[r²SCAN] Mo2Fe3Co in P6_3/mmc, #194: formation energy per atom = 0.11 eV/atom
[r²SCAN] FeCoP in P-62m, #189: mean Fe Bader volume = 9.4 Å3, mean Co Bader volume = 9.9 Å3, mean P Bader volume = 12.8 Å3
[r²SCAN] Na3AuIn2 in Fd-3m, #227: reflectance trough wavelength = 430 nm, dip reflectance = 50 %
[r2SCAN+rVV10] Rb2K2CdAs2 in R-3m, #166: computed minimum vertical gap between the valence and conduction bands = 0.95 eV
[r²SCAN] SrCuScSe3 in P2_1/m, #11: density of states effective mass for electrons = 1.2 m_e, effective density of states for electrons at room temperature = 3.2e+19 per cm³, CB1–CB2 separation = 0.38 eV, mh = 0.98 m_e, density of states effective mass of holes = 2.0 m_e, valence-band effective DOS at room temperature = 6.8e+19 per cm³
[r2SCAN+U] KFe(CO3)(PO4) in P21: effective hole mass parallel to b = 0.83 m_e, a-axis hole mass mh,a = 22 m_e
[HSE06] Cs4KLiGa2F12 in R-3m: computed band gap Eg = 8.69 eV
[r²SCAN] BaPdPtAu3 in P-6m2: Im ε_inter at ħω = 0.5 eV = 11, Im ε_inter at ħω = 0.75 eV = 18, Im ε_inter at ħω = 1 eV = 23, Im ε_inter at ħω = 1.25 eV = 26, Im ε_inter at ħω = 1.5 eV = 28, Im ε_inter at ħω = 2 eV = 13
[r²SCAN] Pa2ClF8 in C2/m, #12: Pa magnetic moment = 0.38 Bohr magnetons
[r²SCAN] CmMoO4Cl in Pc, #7: energy above hull (E_hull) = 0.0 meV per atom, E_coh = 5.80 eV/atom, calculated density = 6.83 g/cm³, net magnetic moment = 0.00 μB per formula unit, heat of formation with spin-orbit effects included = -2.635 eV/atom
[r2SCAN+rVV10] C6H6O4 in P2_1/m, #11: density of states effective mass for electrons = 6.4 m_e, effective density of states for electrons at room temperature = 4e+20 per cm³, CB1–CB2 separation = 0.02 eV, mh = 2.4 m_e, density of states effective mass of holes = 3.6 m_e, valence-band effective DOS at room temperature = 1.7e+20 per cm³
[r2SCAN+rVV10] AgSb3 in R-3m, #166: worst-axis resistivity scaling figure of merit ρ0 × λ = 10.2 ×10⁻¹⁶ Ω m²